Relaxed structures from a DFT study of CHCHCHC adsorbed on Ir(100)

They can include metastable forms and reference structures, such as a clean host or a free molecule. Learned potentials proposed many of the starting structures, and made any amorphous part.

A slab (C4H3Ir80), relaxed in rev-vdW-DF2 with the first 48 atoms held:
87
Lattice="10.9144 0 0 0 10.9144 0 0 0 25" pbc="T T F"
Ir 0 0 6
Ir 2.729 0 6
Ir 5.457 0 6
Ir 8.186 0 6
Ir 0 2.729 6
Ir 2.729 2.729 6
Ir 5.457 2.729 6
Ir 8.186 2.729 6
Ir 0 5.457 6
Ir 2.729 5.457 6
Ir 5.457 5.457 6
Ir 8.186 5.457 6
Ir 0 8.186 6
Ir 2.729 8.186 6
Ir 5.457 8.186 6
Ir 8.186 8.186 6
Ir 1.364 1.364 7.929
Ir 4.093 1.364 7.929
Ir 6.822 1.364 7.929
Ir 9.55 1.364 7.929
Ir 1.364 4.093 7.929
Ir 4.093 4.093 7.929
Ir 6.822 4.093 7.929
Ir 9.55 4.093 7.929
Ir 1.364 6.822 7.929
Ir 4.093 6.822 7.929
Ir 6.822 6.822 7.929
Ir 9.55 6.822 7.929
Ir 1.364 9.55 7.929
Ir 4.093 9.55 7.929
Ir 6.822 9.55 7.929
Ir 9.55 9.55 7.929
Ir 0 0 9.859
Ir 2.729 0 9.859
Ir 5.457 0 9.859
Ir 8.186 0 9.859
Ir 0 2.729 9.859
Ir 2.729 2.729 9.859
Ir 5.457 2.729 9.859
Ir 8.186 2.729 9.859
Ir 0 5.457 9.859
Ir 2.729 5.457 9.859
Ir 5.457 5.457 9.859
Ir 8.186 5.457 9.859
Ir 0 8.186 9.859
Ir 2.729 8.186 9.859
Ir 5.457 8.186 9.859
Ir 8.186 8.186 9.859
Ir 1.365 1.361 11.813
Ir 4.105 1.362 11.826
Ir 6.817 1.36 11.818
Ir 9.545 1.366 11.814
Ir 1.362 4.099 11.809
Ir 4.094 4.095 11.817
Ir 6.822 4.089 11.815
Ir 9.548 4.099 11.817
Ir 1.363 6.827 11.827
Ir 4.085 6.822 11.813
Ir 6.839 6.807 11.799
Ir 9.55 6.835 11.841
Ir 1.367 9.546 11.828
Ir 6.814 9.547 11.77
Ir 9.553 9.547 11.821
Ir 4.081 9.559 11.807
Ir 2.688 0.038 13.635
Ir 10.9 0.009 13.632
Ir -0.001 2.734 13.636
Ir 2.721 2.744 13.635
Ir 5.46 2.744 13.64
Ir 8.187 2.73 13.638
Ir 8.186 5.45 13.642
Ir 0.006 5.458 13.64
Ir 2.728 5.456 13.64
Ir 5.46 5.455 13.625
Ir 5.482 8.136 13.723
Ir 0.019 8.189 13.653
Ir 2.779 8.233 13.732
Ir 8.165 8.197 13.701
Ir 8.181 10.895 13.675
Ir 5.427 0.06 13.807
C 6.797 9.517 14.711
C 4.172 8.628 15.24
C 4.615 9.976 15.696
C 6.039 10.218 15.741
H 4.05 7.899 16.061
H 6.489 0.018 16.435
H 3.973 10.568 16.361

A slab (C4H3Ir80), relaxed in rev-vdW-DF2 with the first 48 atoms held:
87
Lattice="10.9144 0 0 0 10.9144 0 0 0 25" pbc="T T F"
Ir 0 0 6
Ir 2.729 0 6
Ir 5.457 0 6
Ir 8.186 0 6
Ir 0 2.729 6
Ir 2.729 2.729 6
Ir 5.457 2.729 6
Ir 8.186 2.729 6
Ir 0 5.457 6
Ir 2.729 5.457 6
Ir 5.457 5.457 6
Ir 8.186 5.457 6
Ir 0 8.186 6
Ir 2.729 8.186 6
Ir 5.457 8.186 6
Ir 8.186 8.186 6
Ir 1.364 1.364 7.929
Ir 4.093 1.364 7.929
Ir 6.822 1.364 7.929
Ir 9.55 1.364 7.929
Ir 1.364 4.093 7.929
Ir 4.093 4.093 7.929
Ir 6.822 4.093 7.929
Ir 9.55 4.093 7.929
Ir 1.364 6.822 7.929
Ir 4.093 6.822 7.929
Ir 6.822 6.822 7.929
Ir 9.55 6.822 7.929
Ir 1.364 9.55 7.929
Ir 4.093 9.55 7.929
Ir 6.822 9.55 7.929
Ir 9.55 9.55 7.929
Ir 0 0 9.859
Ir 2.729 0 9.859
Ir 5.457 0 9.859
Ir 8.186 0 9.859
Ir 0 2.729 9.859
Ir 2.729 2.729 9.859
Ir 5.457 2.729 9.859
Ir 8.186 2.729 9.859
Ir 0 5.457 9.859
Ir 2.729 5.457 9.859
Ir 5.457 5.457 9.859
Ir 8.186 5.457 9.859
Ir 0 8.186 9.859
Ir 2.729 8.186 9.859
Ir 5.457 8.186 9.859
Ir 8.186 8.186 9.859
Ir 1.358 1.364 11.821
Ir 4.077 1.383 11.8
Ir 6.827 1.365 11.768
Ir 9.556 1.368 11.816
Ir 1.359 4.091 11.818
Ir 4.086 4.104 11.814
Ir 6.82 4.098 11.818
Ir 9.544 4.083 11.828
Ir 1.37 6.824 11.819
Ir 4.1 6.825 11.832
Ir 6.817 6.824 11.838
Ir 9.554 6.804 11.818
Ir 1.371 9.546 11.824
Ir 4.101 9.547 11.833
Ir 6.825 9.543 11.803
Ir 9.561 9.543 11.81
Ir 2.712 0.006 13.634
Ir 0 2.728 13.642
Ir 2.727 2.734 13.638
Ir 5.453 5.449 13.646
Ir 8.19 5.436 13.642
Ir 0.002 5.455 13.641
Ir 2.73 5.458 13.64
Ir 0.002 8.177 13.639
Ir 2.739 8.181 13.649
Ir 10.909 10.91 13.637
Ir 5.4 0.023 13.662
Ir 5.469 2.734 13.693
Ir 8.171 2.696 13.711
Ir 8.19 8.182 13.679
Ir 8.193 10.892 13.716
Ir 5.506 8.243 13.753
C 6.774 1.405 14.704
C 6.91 8.722 15.252
C 6.334 0.331 15.58
C 7.34 10.118 15.567
H 6.93 7.996 16.081
H 8.119 10.176 16.346
H 5.591 0.46 16.38

A slab (C4H3Ir80), relaxed in rev-vdW-DF2 with the first 48 atoms held:
87
Lattice="10.9144 0 0 0 10.9144 0 0 0 25" pbc="T T F"
Ir 0 0 6
Ir 2.729 0 6
Ir 5.457 0 6
Ir 8.186 0 6
Ir 0 2.729 6
Ir 2.729 2.729 6
Ir 5.457 2.729 6
Ir 8.186 2.729 6
Ir 0 5.457 6
Ir 2.729 5.457 6
Ir 5.457 5.457 6
Ir 8.186 5.457 6
Ir 0 8.186 6
Ir 2.729 8.186 6
Ir 5.457 8.186 6
Ir 8.186 8.186 6
Ir 1.364 1.364 7.929
Ir 4.093 1.364 7.929
Ir 6.822 1.364 7.929
Ir 9.55 1.364 7.929
Ir 1.364 4.093 7.929
Ir 4.093 4.093 7.929
Ir 6.822 4.093 7.929
Ir 9.55 4.093 7.929
Ir 1.364 6.822 7.929
Ir 4.093 6.822 7.929
Ir 6.822 6.822 7.929
Ir 9.55 6.822 7.929
Ir 1.364 9.55 7.929
Ir 4.093 9.55 7.929
Ir 6.822 9.55 7.929
Ir 9.55 9.55 7.929
Ir 0 0 9.859
Ir 2.729 0 9.859
Ir 5.457 0 9.859
Ir 8.186 0 9.859
Ir 0 2.729 9.859
Ir 2.729 2.729 9.859
Ir 5.457 2.729 9.859
Ir 8.186 2.729 9.859
Ir 0 5.457 9.859
Ir 2.729 5.457 9.859
Ir 5.457 5.457 9.859
Ir 8.186 5.457 9.859
Ir 0 8.186 9.859
Ir 2.729 8.186 9.859
Ir 5.457 8.186 9.859
Ir 8.186 8.186 9.859
Ir 1.373 1.365 11.82
Ir 4.097 1.373 11.84
Ir 6.823 1.353 11.8
Ir 9.543 1.354 11.799
Ir 1.347 4.093 11.814
Ir 4.08 4.093 11.84
Ir 6.828 4.093 11.814
Ir 9.54 4.093 11.806
Ir 1.373 6.821 11.82
Ir 4.097 6.813 11.84
Ir 6.823 6.833 11.8
Ir 9.543 6.832 11.799
Ir 1.37 9.55 11.82
Ir 4.092 9.55 11.833
Ir 6.816 9.55 11.816
Ir 9.549 9.55 11.811
Ir 2.725 0.002 13.647
Ir 5.465 0.007 13.64
Ir 8.198 2.718 13.629
Ir 10.88 2.714 13.617
Ir 8.198 5.468 13.629
Ir 10.88 5.472 13.617
Ir 2.725 8.184 13.647
Ir 5.465 8.179 13.64
Ir 8.188 8.187 13.634
Ir 10.911 8.187 13.632
Ir 8.188 10.913 13.634
Ir 10.911 10.913 13.632
Ir 2.672 2.744 13.722
Ir 5.479 2.693 13.744
Ir 2.672 5.442 13.722
Ir 5.479 5.493 13.743
C 5.228 4.093 15.049
C 2.376 4.093 15.345
H 1.329 4.092 15.678
C 4.654 4.091 16.348
C 3.29 4.091 16.468
H 5.313 4.09 17.221
H 2.854 4.086 17.472

A slab (C4H3Ir80), relaxed in rev-vdW-DF2 with the first 48 atoms held:
87
Lattice="10.9144 0 0 0 10.9144 0 0 0 25" pbc="T T F"
Ir 0 0 6
Ir 2.729 0 6
Ir 5.457 0 6
Ir 8.186 0 6
Ir 0 2.729 6
Ir 2.729 2.729 6
Ir 5.457 2.729 6
Ir 8.186 2.729 6
Ir 0 5.457 6
Ir 2.729 5.457 6
Ir 5.457 5.457 6
Ir 8.186 5.457 6
Ir 0 8.186 6
Ir 2.729 8.186 6
Ir 5.457 8.186 6
Ir 8.186 8.186 6
Ir 1.364 1.364 7.929
Ir 4.093 1.364 7.929
Ir 6.822 1.364 7.929
Ir 9.55 1.364 7.929
Ir 1.364 4.093 7.929
Ir 4.093 4.093 7.929
Ir 6.822 4.093 7.929
Ir 9.55 4.093 7.929
Ir 1.364 6.822 7.929
Ir 4.093 6.822 7.929
Ir 6.822 6.822 7.929
Ir 9.55 6.822 7.929
Ir 1.364 9.55 7.929
Ir 4.093 9.55 7.929
Ir 6.822 9.55 7.929
Ir 9.55 9.55 7.929
Ir 0 0 9.859
Ir 2.729 0 9.859
Ir 5.457 0 9.859
Ir 8.186 0 9.859
Ir 0 2.729 9.859
Ir 2.729 2.729 9.859
Ir 5.457 2.729 9.859
Ir 8.186 2.729 9.859
Ir 0 5.457 9.859
Ir 2.729 5.457 9.859
Ir 5.457 5.457 9.859
Ir 8.186 5.457 9.859
Ir 0 8.186 9.859
Ir 2.729 8.186 9.859
Ir 5.457 8.186 9.859
Ir 8.186 8.186 9.859
Ir 1.371 1.343 11.827
Ir 4.095 1.364 11.83
Ir 6.828 1.364 11.8
Ir 9.553 1.362 11.812
Ir 1.354 4.088 11.796
Ir 4.092 4.089 11.803
Ir 6.832 4.088 11.794
Ir 9.551 4.091 11.808
Ir 1.368 6.835 11.822
Ir 4.088 6.821 11.833
Ir 6.813 6.836 11.815
Ir 9.543 6.826 11.814
Ir 1.367 9.549 11.827
Ir 4.092 9.547 11.842
Ir 9.539 9.546 11.818
Ir 6.81 9.558 11.833
Ir 8.188 0.01 13.636
Ir 8.189 2.735 13.631
Ir 10.912 2.733 13.634
Ir 2.72 2.755 13.631
Ir 5.469 2.76 13.628
Ir 2.713 5.416 13.627
Ir 5.473 5.431 13.615
Ir 8.183 5.455 13.629
Ir 10.909 5.453 13.631
Ir 8.176 8.178 13.643
Ir 10.888 8.18 13.64
Ir 10.886 10.913 13.639
Ir 5.476 8.158 13.74
Ir 2.622 0.024 13.772
Ir 5.559 0.018 13.76
Ir 2.642 8.125 13.777
C 4.212 10.858 15.032
C 4.184 7.887 15.289
H 4.25 6.912 15.79
C 3.189 8.761 15.843
C 3.221 10.229 15.8
H 2.534 8.34 16.614
H 2.686 10.769 16.587

A slab (C4H3Ir80), relaxed in rev-vdW-DF2 with the first 48 atoms held:
87
Lattice="10.9144 0 0 0 10.9144 0 0 0 25" pbc="T T F"
Ir 0 0 6
Ir 2.729 0 6
Ir 5.457 0 6
Ir 8.186 0 6
Ir 0 2.729 6
Ir 2.729 2.729 6
Ir 5.457 2.729 6
Ir 8.186 2.729 6
Ir 0 5.457 6
Ir 2.729 5.457 6
Ir 5.457 5.457 6
Ir 8.186 5.457 6
Ir 0 8.186 6
Ir 2.729 8.186 6
Ir 5.457 8.186 6
Ir 8.186 8.186 6
Ir 1.364 1.364 7.929
Ir 4.093 1.364 7.929
Ir 6.822 1.364 7.929
Ir 9.55 1.364 7.929
Ir 1.364 4.093 7.929
Ir 4.093 4.093 7.929
Ir 6.822 4.093 7.929
Ir 9.55 4.093 7.929
Ir 1.364 6.822 7.929
Ir 4.093 6.822 7.929
Ir 6.822 6.822 7.929
Ir 9.55 6.822 7.929
Ir 1.364 9.55 7.929
Ir 4.093 9.55 7.929
Ir 6.822 9.55 7.929
Ir 9.55 9.55 7.929
Ir 0 0 9.859
Ir 2.729 0 9.859
Ir 5.457 0 9.859
Ir 8.186 0 9.859
Ir 0 2.729 9.859
Ir 2.729 2.729 9.859
Ir 5.457 2.729 9.859
Ir 8.186 2.729 9.859
Ir 0 5.457 9.859
Ir 2.729 5.457 9.859
Ir 5.457 5.457 9.859
Ir 8.186 5.457 9.859
Ir 0 8.186 9.859
Ir 2.729 8.186 9.859
Ir 5.457 8.186 9.859
Ir 8.186 8.186 9.859
Ir 1.362 1.359 11.823
Ir 4.092 1.365 11.829
Ir 6.818 1.367 11.823
Ir 9.543 1.36 11.822
Ir 1.361 4.096 11.807
Ir 4.099 4.095 11.824
Ir 6.823 4.094 11.823
Ir 9.549 4.093 11.818
Ir 1.365 6.823 11.818
Ir 4.097 6.829 11.822
Ir 6.827 6.826 11.813
Ir 9.558 6.813 11.809
Ir 1.364 9.549 11.822
Ir 9.546 9.544 11.813
Ir 4.091 9.553 11.824
Ir 6.809 9.563 11.777
Ir -0.001 2.731 13.638
Ir 2.72 2.737 13.636
Ir 5.459 2.748 13.639
Ir 8.191 2.73 13.639
Ir 0.001 5.456 13.637
Ir 2.726 5.458 13.638
Ir 5.459 5.473 13.636
Ir 8.188 5.463 13.637
Ir 2.728 8.181 13.639
Ir 10.909 8.184 13.637
Ir 2.709 10.913 13.638
Ir 10.9 10.913 13.636
Ir 5.473 8.191 13.685
Ir 8.171 8.201 13.679
Ir 8.182 10.899 13.684
Ir 5.442 0.015 13.817
C 6.869 9.503 14.739
C 5.112 0.362 15.724
H 4.379 1.094 16.081
C 6.769 9.623 16.171
C 5.858 10.541 16.665
H 7.395 9.004 16.819
H 5.718 10.692 17.738
